DFT results

At the AM05 level, CaCd3Zn (I4mm) shows a heat of formation of -0.18 eV per atom.
According to GFN1-xTB (tight binding), Ga3AlAs3Sb (Amm2) has a V/N of 24.6 Å³ per atom.
According to HSE03, Cu2HfP2 (P-3m1) has a V/N of 15.5 Å³ per atom.
According to MACE-MPA-0 (machine-learned potential), ZrTaNb2N4 (Pmm2) has a V/N of 11.2 Å³ per atom.
According to PBEsol+DMFT, HfNi2Si2 (I4/mmm) has a long-time d-shell moment in the paramagnet (maximum over sites) of 0.048 Bohr magnetons, a largest instantaneous d-shell magnetic moment of 0.963 Bohr magnetons and a quasi-particle mass in units of the bare band mass of 1.133.
According to MACE-MPA-0+D3(BJ) (machine-learned potential), CsKSe (F-43m) (remark: without LO-TO splitting) has a highest phonon wavenumber at q = 0 (without LO–TO splitting) of 92 cm^-1.
According to B1WC, LaPdSb (F-43m) has a calculated smallest valence-to-conduction band gap at the same k-point of 1.613 eV.
At the HSE06 level, In2Ga2AlAs5 (I-4m2) shows a minimum optical phonon frequency ω_min at the Γ point (imaginary modes negative) of 50.57 cm^-1.